First-principles data

MgPt2Si2(100) surface (C2/m) (film 9.9 angstroms in thickness) was studied in hybrid DFT (HSE06) (remark: doubtful: it includes the strain energy of another functional's geometry), where its surface energy γ equals 1.41 J/m^2.

Within rMS-RPBEl, V_Sb^× (site 3 of 3) in Ba2Rh3PdSb4 (P-4m2) (30-atom cell, chemical potentials of the pure elements) (remark: doubtful: it includes the strain energy of another functional's geometry) is found to have a formation energy E_f of 2.54 eV.

Within DFT (LDA), Na2MnH6 (Fm-3m) is found to have a bulk modulus K of 27 GPa.

Within MS2, HfTa2Ge2 (P4/mbm) (remark: doubtful: it includes the strain energy of another functional's geometry) is found to have a ΔHf of -0.50 eV atom⁻¹.